DFT results

formula & method & remark & overall spin moment when the charge is +1 [Bohr magnetons] & distance from Ta to the nearest S atom, charge state q = +1 [angstrom] & Bader (QTAIM) charge of the Ta atom, q = +1 [e] & overall spin moment when the charge is 0 [Bohr magnetons] & distance from Ta to the nearest S atom, charge state q = 0 [angstrom] & Bader (QTAIM) charge of the Ta atom, q = 0 [e] \\
\hline
Ta_W–V_S complex in free-standing monolayer 2H-WS2 & DFT-HSE06 & such sites, shapes and spins missed their lab check & 0.0 & 2.41 & 1.68 & 1 & 2.41 & 1.69 \\